Calculated properties

Calculations on ordered W0.5Mo0.5Se2 (space group Cm) (2 GPa) with r2SCAN+D3(BJ) yield a cell volume per atom of 19.7 Å3/atom.
With AM05, we obtain for stannite-type Cu2CdGeTe4 a cell volume per atom of 28.2 Å3/atom.
With r2SCAN+D3(BJ)-ATM, we obtain for RbLiZrF6 (space group P312) a cell volume per atom of 16.9 Å3/atom.
With r2SCAN+rVV10, we obtain for Ti4TaCo3 (space group P4/mmm) (+0.8% uniaxial strain parallel to [110]) a cell volume per atom of 13.9 Å3/atom.